First-principles data

## intermetallic CaGa2Al2 (P4/nmm), (100) face, film thickness 4.3 Å
r²SCAN results
work function: 3.97 eV

## Ba2AuO2I (R-3m)
RS-DDH results
calculated largest energy gap near the Fermi level: 4.239 eV
calculated E_LUMO − E_HOMO: 4.239 eV

## intermetallic Y2Co2IrRh (C2/m)
r²SCAN results
remark: not the ground state
N(E) within ~0.4 eV of E_F: 0.627 states/eV per atom
electron spin polarization in an energy window around E_F: -30.85 %
largest atomic spin magnetic moment: 1.855 Bohr magnetons

## In3Bi3SeS7 (Cm)
r²SCAN results
calculated band gap E_g: 0.00 eV

## B2NP (Pmc21)
PET-OMAD-S (machine-learned potential) results
Debye temperature Θ_D from the average sound velocity: 1252 K

## 8H-SiC, Zn_Si defect (site 4 of 4), 3.12% Zn doping
PBEsol+D3 results
calculated E_LUMO − E_HOMO: 0.000 eV

## Li2SrAsH (Cmcm), (100) face, film thickness 8.4 Å
LDA results
conduction band minimum below the vacuum level: 2.58 eV

## Cr3Si-type Nb3Si, Cd_Nb defect, site fraction 1/24
HISS results
N(E) within ~0.4 eV of E_F: 0.600 states/eV per atom

## magnesium beryllium selenide MgBe2Se3 (Cc)
PET-MAD-S 1.6 (machine-learned potential) results
E_f: -1.07 eV atom⁻¹

## intermetallic LaFe4Al8 (C2/m), Ga_Al defect (10-fold site), site fraction 1/16
HLE17 results
N(E) within ~0.4 eV of E_F: 0.575 states/eV per atom
electron spin polarization in an energy window around E_F: -42.49 %
net spin magnetization integrated over the cell: 15.49 Bohr magnetons
largest atomic spin magnetic moment: 2.253 Bohr magnetons

## VNi (P4/nmm)
r²SCAN results
N(E) within ~0.4 eV of E_F: 0.864 states/eV per atom

## Mg6ZnAl (C2/m), Ga substituting for Zn, 1 in 4
PBEsol results
energy of substitution: -0.21 eV

## intermetallic Mg3RuPd2Sn3 (P-62m), (10-10) face, film thickness 13.1 Å
vdW-DF2 results
remark: doubtful: it includes the strain energy of another functional's geometry
E_surf: 0.60 J/m2

## intermetallic Ti6CuGa2 (P-62m), Vac_Ga⁰ defect, supercell of 27 atoms
PBEsol results
N(E) within ~0.4 eV of E_F: 1.424 states/eV per atom

## spinel ZnGa2O4
HSE06 results
calculated band gap E_g: 4.34 eV

## indium aluminum antimonide InAlSb2 (Pm), Sn_In defect (site 3 of 3), site fraction 1/12
HSE06 results
remark: doubtful
energy of substitution: 1.08 eV